Simulation summary

| Formula | Case | Method | Remark | Result |
|---|---|---|---|---|
| clean Si(111)-2×2 with adatoms | band of the Si-Cl stretch of Cl bonded to Si (2 modes per cell) at the reacting site after the step SiH2Cl2(g) → SiH2Cl* + Cl* (at an adatom and the nearest rest atom (bare Si and bare Si)), A_cell = 1.5 nm² | r2SCAN+rVV10 | not checked against measurements; this method's intensities are noisy on Si and Ge, and weak ones by twofold or more; the product may have lower forms | absolute IR intensity A per cell (E-field perpendicular to the surface) 74 km/mol |
| Ge(100)-(2×1), with one OH and one H on each dimer, and every OH on the same side of the row | band of the rock of CH2 bonded to C and N (mixed with the rock of CH3 bonded to C; the lower in wavenumber of 2 such; 2 modes per cell) at the reacting site after the step O-H* + Hf(NEtMe)4 → O-Hf(NEtMe)3* + HNEtMe, 1.3 nm² cell | rev-vdW-DF2 | not checked against measurements; the product may have lower forms | absolute IR intensity A per cell (E-field perpendicular to the surface) 1.9 km/mol |
| low-cristobalite SiO2(101) (single-silanol coverage: 4.9 nm⁻²) | band of the Si-O stretch of OH bonded to Si (mixed with the motion of the slab's own bonds; one mode per cell) at the reacting site before the step O-SiH2I* + H2O → O-SiH2(OH)* + HI (earlier: SiH2I2 binds at O-H and loses I as HI), A_cell = 1.6 nm² | rev-vdW-DF2 | not checked against measurements | absolute IR intensity A per cell (E-field perpendicular to the surface) 30 km/mol |
| β-Si3N4(0001) with 6.0 NH2/nm² and 6.0 NH/nm² | band of the N-H stretch of weakly hydrogen-bonded NH bonded to two Si (one mode per cell) at the reacting site after the step N-MoF5* + NH3 → N-MoF4(NH2)* + HF (earlier: MoF6 binds at N-H and loses F as HF; one surface proton had also moved), A_cell = 1.5 nm² | GGA-PBEsol | not checked against measurements; the product may have lower forms; rough, from few k-points | IIR per cell (in-plane, x + y) 100 km/mol |
| (0001) facet of hexagonal wurtzite ZnO hydroxylated to 5.6 bridging OH sites per nm² | band of the bend of OH bonded to three Zn (the lower in wavenumber of 2 such; one mode per cell) at the reacting site after the step O-H* + SiMe3(NMe2) → O-SiMe3* + HNMe2, A_cell = 1.1 nm² | GGA-PBEsol | not checked against measurements; the slab has an unscreened polarization field; the product may have lower forms | absolute IR intensity A per cell (E-field perpendicular to the surface) 2.7 km/mol |
| pristine Cu(111) | band of the in-plane vibration of H bonded to three Cu (the higher in wavenumber of 2 such; one mode per cell) at the reacting site after the step aniline → NHPh* + H* (aniline dissociates at a bond to H), A_cell = 0.9 nm² | GGA-PBEsol | not checked against measurements; the product may have lower forms | absolute IR intensity A per cell (E-field perpendicular to the surface) 0.0 km/mol |